| Formula | Space group | System | Theory | Remark | Result |
|---|---|---|---|---|---|
| BaAlGeF | P4/nmm, No. 129 | neutral missing F atom, 32-atom cell, from the pure elements | optB88-vdW | doubtful: it includes the strain energy of another functional's geometry | defect formation energy 6.05 eV |
| Mg<sub>2</sub>Hg<sub>4</sub>Se<sub>3</sub>Te<sub>3</sub> | P1, No. 1 | neutral missing Hg atom (site 3 of 4), 36-atom cell | HSE06 | - | computed largest gap near E<sub>F</sub> 0.673 eV; computed highest occupied to lowest unoccupied eigenvalue gap 0.000 eV |
| La3Pd4 | P21/m | neutral Pd vacancy (next to 6 La and 3 Pd), 28-atom cell | r2SCAN+rVV10 | - | electronic density of states near the Fermi level (within about 0.4 eV) 0.605 states/eV per atom |
| La2Se3S | Imm2 | - | N12 | doubtful | effective mass of electrons 1.06 m0 |
| Ti<sub>5</sub>Ta<sub>3</sub>N<sub>4</sub> | P4mm, No. 99 | Zr substituting for Ti (site 1 of 5), 1 in 20 | BEEF-vdW | - | substitution energy E<sub>sub</sub> 0.61 eV |
| Ti<sub>3</sub>Ir(010) surface | Immm, No. 71 | 6.6 Å film | LDA | - | vacuum work function 4.06 eV |
| CaHf<sub>2</sub>Ir<sub>2</sub> | I4/mmm, No. 139 | - | r²SCAN | - | unit-cell parameter a 4.444 Å; c-axis length 11.11 Å |
| Sc<sub>2</sub>CuGa<sub>3</sub>(11-20) surface | P3m1, No. 156 | 6.3 Å film | r²SCAN | - | vacuum work function 4.17 eV |
| SrIrZn<sub>2</sub> | R3m, No. 160 | La substituting for Sr, 1 in 8 | HSE06 | - | substitution energy E<sub>sub</sub> -0.76 eV |
| La<sub>3</sub>BiS<sub>2</sub> | P-3m1, No. 164 | - | r²SCAN | - | unit-cell parameter a 4.351 Å; c-axis length 10.62 Å; density ρ 6.579 g/cc; average nearest-neighbor distance 3.035 Å; shortest interatomic distance 2.993 Å |
| Pt2ZnGa2 | P4/mbm | (100) surface, 13.9 Å film | vdW-DF-C09 | - | computed E<sub>gap</sub> 0.00 eV |
| TaNbRu6 | I4/mmm | Pb substituting for Ta, 1 in 4 | PBEsol | doubtful: it relaxed to a cell whose proportions differ from the given one's by over 8% | electronic density of states near the Fermi level (within about 0.4 eV) 1.123 states/eV per atom |
| NiIn<sub>3</sub>(100) surface | P4<sub>2</sub>/mnm, No. 136 | 13.5 Å film | HSEsol | - | electronic density of states near the Fermi level (within about 0.2 eV) 0.408 states/eV per atom |
| In<sub>3</sub>Ga<sub>2</sub>Al<sub>3</sub>N<sub>8</sub> | Cmm2, No. 35 | neutral Al antisite on the Ga site (site 1 of 2), 32-atom cell, from the pure elements | r²SCAN | - | defect formation energy -1.87 eV |
| CoPtNi<sub>2</sub>(100) surface | I4/mmm, No. 139 | 7.2 Å film | PBEsol+DMFT | - | largest long-lived d-shell local moment in the paramagnetic state 1.834 μB; largest instantaneous d-electron local moment 1.955 μB |
| W<sub>3</sub>Si<sub>5</sub>C<sub>8</sub> | Cm, No. 8 | - | AM05 | - | electronic density of states near the Fermi level (within about 0.4 eV) 0.221 states/eV per atom |
| V<sub>8</sub>AlGe<sub>2</sub>(001) surface | C2/m, No. 12 | 5.6 Å film | r2SCAN+D3(BJ)-ATM | - | electronic density of states near the Fermi level (within about 0.2 eV) 1.133 states/eV per atom |
| BaMgPH | P3m1, No. 156 | - | HSE06 | - | computed E<sub>gap</sub> 2.61 eV |
| La<sub>3</sub>AlS<sub>6</sub> | R3, No. 146 | - | PBEsol | - | G<sub>H</sub> 20.17 GPa; Hill-averaged Young's modulus 54.40 GPa; mixing energy relative to La<sub>2</sub>S<sub>3</sub> and Al<sub>2</sub>S<sub>3</sub> in the R-3c structure 62.75 meV atom⁻¹; polycrystalline Poisson's ratio ν (Hill average) 0.349; longitudinal sound velocity v<sub>l</sub> (polycrystalline) 4.504 km s⁻¹; S-wave velocity of the polycrystalline material 2.170 km s⁻¹ |
| D03 triiron silicide | - | Na substituting for Fe (next to 4 Fe and 4 Si), 1 in 24 | r2SCAN+rVV10 | - | substitution energy E<sub>sub</sub> 2.87 eV |
| Sn5Se7 | C2/m | - | r²SCAN | - | unit-cell parameter a 13.46 Å; lattice constant b 4.013 Å; c-axis length 12.68 Å; lattice parameter β (conventional cell) 103.8 ° |
| MoPd9Ag2 | P4/mmm | In substituting for Ag, 1 in 4 | OFR2 | - | substitution energy E<sub>sub</sub> -1.77 eV |
| monoclinic indium vanadate | C2/m, No. 12 | Cu substituting for In (site 1 of 2), 1 in 4 | r²SCAN | - | substitution energy E<sub>sub</sub> 4.22 eV |
| D1a WNi<sub>4</sub>(101) surface | - | 9.0 Å film | MEAM (force field) | - | surface energy 2.03 J/m2 |